crystal, symmetry, functional, net magnetic moment (non-collinear calculation) [μB per formula unit]
Mg2O3V, "P-3m1, No. 164", "r2SCAN+U, by a search for non-collinear orders", 0.00
hexagonal GaMn3, -, "r2SCAN, by a search for non-collinear orders", 0.00
AsFeNi, "Pm, No. 6", "r2SCAN, by a search for non-collinear orders", 0.00
BiMn2O5, "Pbam, No. 55", "r2SCAN, by a search for non-collinear orders", 0.00